Calculated properties

## CoPtNi3Al3 (Amm2)
LDA results
average DOS within approximately ±0.2 eV of the Fermi level: 0.635 states/eV per atom

## Co3Cu (P-6m2), +1.6% biaxial strain in the (0001) plane
LDA results
average DOS within approximately ±0.2 eV of the Fermi level: 0.998 states/eV per atom
average Fermi velocity: 2.709 10⁵ m/s
spin polarization near EF: -60.83 %
highest spin magnetic moment among all atomic sites: 1.572 μ_B

## SrGe2P2 (R-3m), +1.5% strain along [0001], no Poisson relaxation
r²SCAN+rVV10 results
average DOS within approximately ±0.2 eV of the Fermi level: 0.046 states/eV per atom
energy relative to the unstrained structure: 1.114 meV/atom
σ (uniaxial, tension positive): 1.228 GPa

## Ta2Cr3C2N3 (P3m1), under biaxial strain of -1.5% in the (0001) plane
rSCAN results
average DOS within approximately ±0.2 eV of the Fermi level: 0.229 states/eV per atom

## VGe2 (P6222), -1% biaxial strain in the (0001) plane
r²SCAN results
remark: doubtful: the average over energy may be far from the value at the Fermi level itself, and can even change the other way
average DOS within approximately ±0.2 eV of the Fermi level: 0.590 states/eV per atom

## Au5Zn3 (P4/mmm)
LDA results
average DOS within approximately ±0.2 eV of the Fermi level: 0.242 states/eV per atom

## CaMgSn2Al (I-4m2), in the CaMgGa2Al lattice
optB88-vdW results
average DOS within approximately ±0.2 eV of the Fermi level: 0.379 states/eV per atom

## Co2OS (I-42d)
GGA-PBEsol results
remark: not the ground state; doubtful
average DOS within approximately ±0.2 eV of the Fermi level: 0.990 states/eV per atom